DFT results

Compound  Case  Functional  Remark  Result
reaction Ga(C₂H₅)₃(g) + Si₂H₆(g) → Ga(C₂H₅)₂(SiH₃)(g) + SiH₃CH₂CH₃(g)  -  transition-state theory with Eckart tunneling on PW6B95-D3(BJ)//ωB97X-D3(BJ)  not checked against measurements  log10 of the rate constant in cm³ molecule⁻¹ s⁻¹ (100 °C, high-pressure limit) -32.0; log10 of the rate constant in cm³ molecule⁻¹ s⁻¹ (200 °C, high-pressure limit) -28.5; log10 of the rate constant in cm³ molecule⁻¹ s⁻¹ (300 °C, high-pressure limit) -26.1; log10 of the rate constant in cm³ molecule⁻¹ s⁻¹ (400 °C, high-pressure limit) -24.5
exchange reaction SiCl₄(g) + AlH(CH₃)₂(g) → SiHCl₃(g) + Al(CH₃)₂Cl(g)  -  transition-state theory with Eckart tunneling on r2SCAN-D4//ωB97X-D3(BJ)  not checked against measurements; overstated, as the saddle lies below the reactants  log10 of the rate constant in cm³ molecule⁻¹ s⁻¹ (100 °C, high-pressure limit) -14.6; log10 of the rate constant in cm³ molecule⁻¹ s⁻¹ (200 °C, high-pressure limit) -14.6; log10 of the rate constant in cm³ molecule⁻¹ s⁻¹ (300 °C, high-pressure limit) -14.6; log10 of the rate constant in cm³ molecule⁻¹ s⁻¹ (400 °C, high-pressure limit) -14.5
exchange reaction GeH₄(g) + SiH₂Cl₂(g) → GeH₃Cl(g) + SiH₃Cl(g)  -  transition-state theory with Eckart tunneling on PW6B95-D3(BJ)//ωB97X-D3(BJ)  not checked against measurements  log10 of the rate constant in cm³ molecule⁻¹ s⁻¹ (100 °C, high-pressure limit) -37.5; log10 of the rate constant in cm³ molecule⁻¹ s⁻¹ (200 °C, high-pressure limit) -32.2; log10 of the rate constant in cm³ molecule⁻¹ s⁻¹ (300 °C, high-pressure limit) -28.7; log10 of the rate constant in cm³ molecule⁻¹ s⁻¹ (400 °C, high-pressure limit) -26.2
addition reaction Rh(acac)(g) + H₂O(g) → RhH(acac)(OH)(g)  acac: acetylacetonate  transition-state theory with Eckart tunneling on r2SCAN-D4//ωB97X-D3(BJ)  the same calculation in ωB97M-V missed its lab check on rates; a ground state's spin is unsure; needs a change of spin, so may be far slower; may be far slower at low pressure  log10 of the rate constant in cm³ molecule⁻¹ s⁻¹ (100 °C, singlet path, high-pressure limit) -9.3; log10 of the rate constant in cm³ molecule⁻¹ s⁻¹ (200 °C, singlet path, high-pressure limit) -9.3; log10 of the rate constant in cm³ molecule⁻¹ s⁻¹ (300 °C, singlet path, high-pressure limit) -9.7; log10 of the rate constant in cm³ molecule⁻¹ s⁻¹ (400 °C, singlet path, high-pressure limit) -10.2
protolytic elimination of HN(CH₃)₂ from SiH₃N(CH₃)₂ + HI to form SiH₃I in the gas phase  -  transition-state theory with Eckart tunneling on PW6B95-D3(BJ)//ωB97X-D3(BJ)  the same calculation in ωB97M-V missed its lab check on rates; overstated, as the saddle lies below the reactants  log10 of the rate constant in cm³ molecule⁻¹ s⁻¹ (100 °C, high-pressure limit) -11.5; log10 of the rate constant in cm³ molecule⁻¹ s⁻¹ (200 °C, high-pressure limit) -12.0; log10 of the rate constant in cm³ molecule⁻¹ s⁻¹ (300 °C, high-pressure limit) -12.3; log10 of the rate constant in cm³ molecule⁻¹ s⁻¹ (400 °C, high-pressure limit) -12.5
protolytic elimination of HF from RuF₅ + N₂H₄ to form Ru(NH₂NH)F₄ in the gas phase  -  transition-state theory with Eckart tunneling on r2SCAN-D4//ωB97X-D3(BJ)  the same calculation in ωB97M-V missed its lab check on rates; in ωB97M-V at 300 °C it's limited by collisions, so only an upper bound; needs a change of spin, so may be far slower; overstated, as the saddle lies below the reactants  log10 of the rate constant in cm³ molecule⁻¹ s⁻¹ (100 °C, quartet path, high-pressure limit) -9.4; log10 of the rate constant in cm³ molecule⁻¹ s⁻¹ (200 °C, quartet path, high-pressure limit) -9.3; log10 of the rate constant in cm³ molecule⁻¹ s⁻¹ (300 °C, quartet path, high-pressure limit) -9.3; log10 of the rate constant in cm³ molecule⁻¹ s⁻¹ (400 °C, quartet path, high-pressure limit) -9.4
exchange reaction SiBr₄(g) + Al(CH₃)₂Cl(g) → SiBr₃Cl(g) + Al(CH₃)₂Br(g)  -  transition-state theory with Eckart tunneling on ωB97M-V//ωB97X-D3(BJ)  not checked against measurements  log10 of the rate constant in cm³ molecule⁻¹ s⁻¹ (100 °C, high-pressure limit) -24.2; log10 of the rate constant in cm³ molecule⁻¹ s⁻¹ (200 °C, high-pressure limit) -22.3; log10 of the rate constant in cm³ molecule⁻¹ s⁻¹ (300 °C, high-pressure limit) -21.0; log10 of the rate constant in cm³ molecule⁻¹ s⁻¹ (400 °C, high-pressure limit) -20.0
oxygen-transfer redox reaction WOF₄(g) + CO(g) → WF₄(g) + CO₂(g)  -  transition-state theory with Eckart tunneling on PBE0-D3(BJ)//ωB97X-D3(BJ)  the same calculation in ωB97M-V missed its lab check on rates; part of the path wasn't followed, so the barrier may be higher; a far lower saddle may exist  log10 of the rate constant in cm³ molecule⁻¹ s⁻¹ (100 °C, high-pressure limit) -33.6; log10 of the rate constant in cm³ molecule⁻¹ s⁻¹ (200 °C, high-pressure limit) -29.4; log10 of the rate constant in cm³ molecule⁻¹ s⁻¹ (300 °C, high-pressure limit) -26.6; log10 of the rate constant in cm³ molecule⁻¹ s⁻¹ (400 °C, high-pressure limit) -24.6
gas-phase reaction MoCl5 + Si(OH)(NH2)3 → Mo(OSi(NH2)3)Cl4 + HCl  second reactant: a molecular model of a silanol on nitride; surface modeled: silicon nitride  transition-state theory with Eckart tunneling on PW6B95-D3(BJ)//ωB97X-D3(BJ)  not checked against measurements; overstated, as the saddle lies below the reactants  log10 of the rate constant in cm³ molecule⁻¹ s⁻¹ (100 °C, high-pressure limit) -14.2; log10 of the rate constant in cm³ molecule⁻¹ s⁻¹ (200 °C, high-pressure limit) -14.6; log10 of the rate constant in cm³ molecule⁻¹ s⁻¹ (300 °C, high-pressure limit) -14.7; log10 of the rate constant in cm³ molecule⁻¹ s⁻¹ (400 °C, high-pressure limit) -14.9
gas-phase ligand exchange Ta((CH3)3CN)(N(CH3)2)3 + AlH3 → TaH((CH3)3CN)(N(CH3)2)2 + AlH2(N(CH3)2)  -  transition-state theory with Eckart tunneling on r2SCAN-D4//ωB97X-D3(BJ)  not checked against measurements; in ωB97M-V at 300 °C it's limited by collisions, so only an upper bound; overstated, as the saddle lies below the reactants; the pair may be trapped as a complex  log10 of the rate constant in cm³ molecule⁻¹ s⁻¹ (100 °C, high-pressure limit) -9.4; log10 of the rate constant in cm³ molecule⁻¹ s⁻¹ (200 °C, high-pressure limit) -9.3; log10 of the rate constant in cm³ molecule⁻¹ s⁻¹ (300 °C, high-pressure limit) -9.3; log10 of the rate constant in cm³ molecule⁻¹ s⁻¹ (400 °C, high-pressure limit) -9.3
the gas-phase ligand exchange Al(CH3CH(CH3)O)(CH3)2 + SiH2Cl2 → Al(CH3CH(CH3)O)(CH3)Cl + SiH2ClCH3  -  transition-state theory with Eckart tunneling on PBE0-D3(BJ)//ωB97X-D3(BJ)  not checked against measurements  log10 of the rate constant in cm³ molecule⁻¹ s⁻¹ (100 °C, high-pressure limit) -24.9; log10 of the rate constant in cm³ molecule⁻¹ s⁻¹ (200 °C, high-pressure limit) -23.1; log10 of the rate constant in cm³ molecule⁻¹ s⁻¹ (300 °C, high-pressure limit) -21.8; log10 of the rate constant in cm³ molecule⁻¹ s⁻¹ (400 °C, high-pressure limit) -20.9
the gas-phase reaction Hf(CH3O)3Cp + cyclo[NHSiH2NHSiH2] → Hf(NHSiH2NHSiH2(cyclo[CHCHCHCHCH]))(CH3O)3  second reactant: a molecular model of a silazane ring of two Si; surface modeled: silicon nitride  transition-state theory with Eckart tunneling on PW6B95-D3(BJ)//ωB97X-D3(BJ)  not checked against measurements; another of the model's groups binds in the highest saddle, which may lie too low; a structure keeps a stray imaginary mode  log10 of the rate constant in cm³ molecule⁻¹ s⁻¹ (100 °C, high-pressure limit) -24.4; log10 of the rate constant in cm³ molecule⁻¹ s⁻¹ (200 °C, high-pressure limit) -22.7; log10 of the rate constant in cm³ molecule⁻¹ s⁻¹ (300 °C, high-pressure limit) -21.6; log10 of the rate constant in cm³ molecule⁻¹ s⁻¹ (400 °C, high-pressure limit) -20.7